[G0W0 from PBEsol] NiCoFe2 (Pmmm): PBEsol+G0W0 quasiparticle lifetime of electrons 2 eV above the Fermi level = 2.1 fs, electron inelastic mean free path at 2 eV (G0W0 on top of PBEsol) = 1.4 nm, electron inelastic mean free path at 5 eV (G0W0 on top of PBEsol) = 1.3 nm, PBEsol+G0W0 quasiparticle lifetime of holes 2 eV below the Fermi level = 3.1 fs, PBEsol+G₀W₀ inelastic mean free path (IMFP) of 2 eV holes = 0.6 nm, ratio of majority-spin to minority-spin electron inelastic mean free paths at 2 eV (G0W0 on PBEsol) = 22.4